First-principles data

LAK on r²SCAN geometries predicts that an In atom (neighbours O at 2.18, 2.23, 2.24, 2.25 and 2.30 Å; H at 1.77 Å; nearest metal Zn at 2.96 Å; 1.77 Å from the defect) at interstitial H (charge -1; as H on metal; nearest metals In at 1.8 Å, In at 1.9 Å, In at 2.8 Å, Ga at 3.1 Å and In at 3.5 Å) in amorphous oxide with a metal composition of In:Ga:Zn = 5:1:6 (remark: such values missed their lab check, which had only other elements; a learned potential made the glass; usually not the lowest form at this charge; includes a lasting rearrangement of the glass) has a ¹¹⁵In C_Q of -231 MHz and an EFG asymmetry parameter η of 0.43.
r²SCAN predicts that an In atom (bonded to 5 O at 2.06 to 2.24 Å) in indium gallium oxide (amorphous, 2 In per 1 Ga) (quenched, defect-free, sample ID 7) (remark: such values missed their lab check, which had only other elements; a learned potential made the glass) has a ¹¹⁵In C_Q of 228 MHz and an EFG asymmetry parameter η of 0.82.
r²SCAN predicts that an In atom (bonded to 5 O; 3.73 Å from the defect) at interstitial H (charge +1; as a hydroxyl; nearest metals Zn at 2.5 Å, In at 2.6 Å, In at 2.6 Å, In at 2.7 Å and In at 3.1 Å) in indium zinc oxide (amorphous, 1 In per 1 Zn) (remark: such values missed their lab check, which had only other elements; a learned potential made the glass; includes a lasting rearrangement of the glass) has a ¹¹⁵In C_Q of 283 MHz and an EFG asymmetry parameter η of 0.33.
HSE06 on r²SCAN geometries predicts that an In atom (bonded to 5 O; 3.73 Å from the defect) at an O vacancy holding two H (charge 0; as two H on metals; the missing O was bonded to 2 In and 1 Ga; nearest metals Ga at 1.7 Å, In at 2.2 Å, In at 2.2 Å, In at 3.6 Å and Ga at 3.7 Å) in indium gallium oxide (amorphous, 1 In per 1 Ga) (remark: such values missed their lab check, which had only other elements; a learned potential made the glass; the sign means little, as η is near 1) has a ¹¹⁵In C_Q of 239 MHz.
LAK on r²SCAN geometries predicts that an In atom (with a share of the trapped electrons; neighbours O at 2.18, 2.18, 2.19 and 2.37 Å; nearest metal Ga at 2.68 Å; 1.85 Å from the defect) at an O vacancy holding one H (charge -1; as H on metal; the missing O was bonded to 1 In, 2 Ga and 1 Zn; nearest metals Ga at 1.8 Å, In at 1.9 Å, Ga at 2.3 Å, Zn at 2.3 Å and Ga at 3.5 Å) in amorphous oxide with a metal composition of In:Ga:Zn = 3:2:1 (remark: such values missed their lab check, which had only other elements; a learned potential made the glass; metals trap two of the electrons, and in HSE06 such forms are almost never as stable as charge +1) has a ¹¹⁵In C_Q of -251 MHz and an EFG asymmetry parameter η of 0.31.
HSE06 on r²SCAN geometries gives an In atom (bonded to 5 O at 2.12 to 2.34 Å) in indium zinc oxide (amorphous, 1 In per 2 Zn) (quenched, defect-free, sample ID 7) (remark: such values missed their lab check, which had only other elements; a learned potential made the glass) a ¹¹⁵In C_Q of 253 MHz.
HSE06 on r²SCAN geometries predicts that an In atom (neighbours O at 2.04, 2.05, 2.15, 2.31 and 2.34 Å; nearest metal In at 3.32 Å; 2.58 Å from the defect) at interstitial H (charge +1; as a hydroxyl; nearest metals In at 2.6 Å, In at 2.7 Å, In at 2.8 Å, In at 2.9 Å and In at 3.0 Å) in indium zinc oxide (amorphous, 2 In per 1 Zn) (remark: such values missed their lab check, which had only other elements; a learned potential made the glass; the sign means little, as η is near 1) has a ¹¹⁵In C_Q of -419 MHz and an EFG asymmetry parameter η of 0.99.
LAK on r²SCAN geometries predicts that an In atom (bonded to 6 O; 2.61 Å from the defect) at interstitial H (charge +1; as a hydroxyl; nearest metals Ga at 2.3 Å, In at 2.6 Å, In at 2.7 Å, In at 2.9 Å and In at 2.9 Å) in amorphous oxide with a metal composition of In:Ga:Zn = 2:3:1 (remark: such values missed their lab check, which had only other elements; a learned potential made the glass; the sign means little, as η is near 1) has a ¹¹⁵In C_Q of 129 MHz.
LAK on r²SCAN geometries gives an In atom (bonded to 6 O; 3.65 Å from the defect) at an O vacancy (charge +2; the missing O was bonded to 3 In; nearest metals In at 2.3 Å, In at 2.4 Å, In at 2.8 Å, In at 3.6 Å and In at 3.6 Å) in amorphous oxide with a metal composition of In:Ga:Zn = 4:1:1 (remark: such values missed their lab check, which had only other elements; a learned potential made the glass; includes a lasting rearrangement of the glass) a ¹¹⁵In C_Q of 132 MHz.
r²SCAN gives an In atom (bonded to 6 O; 3.06 Å from the defect) at interstitial H (charge +1; as a hydroxyl; nearest metals Ga at 2.4 Å, Zn at 2.5 Å, In at 2.6 Å, In at 3.1 Å and Zn at 3.1 Å) in InGaZnO4 (amorphous, quench rate = 3 K/ps) (remark: such values missed their lab check, which had only other elements; a learned potential made the glass) a ¹¹⁵In C_Q of -175 MHz and an EFG asymmetry parameter η of 0.10.
r²SCAN predicts that an In atom (bonded to 5 O; 3.09 Å from the defect) at interstitial H (charge -1; as H on metal; nearest metals In at 1.8 Å, In at 2.0 Å, In at 3.1 Å, In at 3.2 Å and In at 3.2 Å) in a-In2O3 (remark: such values missed their lab check, which had only other elements; a learned potential made the glass; usually not the lowest form at this charge) has a ¹¹⁵In C_Q of -204 MHz and an EFG asymmetry parameter η of 0.40.
r²SCAN predicts that an In atom (bonded to 5 O; to 6 O without the defect; 3.60 Å from the defect) at interstitial H (charge -1; as H on metal; nearest metals Ga at 1.7 Å, In at 1.9 Å, Ga at 3.1 Å, Ga at 3.2 Å and In at 3.2 Å) in amorphous In-Ga oxide (In:Ga = 1:2) (remark: such values missed their lab check, which had only other elements; a learned potential made the glass; usually not the lowest form at this charge; includes a lasting rearrangement of the glass) has a ¹¹⁵In C_Q of 322 MHz and an EFG asymmetry parameter η of 0.81.